Calculated properties

Crystal & Case & Functional & Remark & Diffusion cross section at 100 eV [Å²] & Diffusion cross section at 300 eV [Å²] & Diffusion cross section at 1000 eV [Å²] & Diffusion cross section at 3000 eV [Å²] \\
\hline
isolated neutral As–Pb diatomic system & lowest electronic state found, classical scattering, repulsive part of the potential, vs. center-of-mass energy & scalar-relativistic LDA & not checked against measurements & 4.96 & 3.25 & 1.87 & 1.02 \\